MoFe2B4 [Immm] / r²SCAN / net moment 0.00 μB per atom
CuCoScF7 [P-1] / r²SCAN+U / density 4.11 g/cm³ / energy above competing phases 40 meV/atom
Ni3As2 (trinickel diarsenide) [Cmcm] / r²SCAN+rVV10 / density 8.37 g/cm³ / cohesive energy 4.46 eV/atom / states at Fermi level 0.493 per eV per atom [measured: Ni3As2 (tetragonal): density 7.86 g/cm³ (273 K)]
BaNi2HfO6 [Pmma] / r²SCAN+U / volume 12.1 Å³ per atom